Simulation summary

Within PBEsol+D3, Mg₂SSe [#160] is found to have a mean electron effective mass of 0.22 electron masses.
NiPtCo [#44] was studied in LDA (VWN) (remark: doubtful: the average over energy may be far from the value at the Fermi level itself, and can even change the other way), where its density of states within about 0.4 eV of the Fermi level equals 1.197 states/eV per atom.
Within DFT (LDA), ZrHfN [#65] (periodic 1/1 multilayer) (remark: doubtful: it includes the strain energy of another functional's geometry) is found to have a formation energy of -1.54 eV per atom.
Within MS2, Ni₂CrMnAs₂ [#25] (periodic 1/1 multilayer) is found to have a net magnetic moment of 0.80 μB per atom.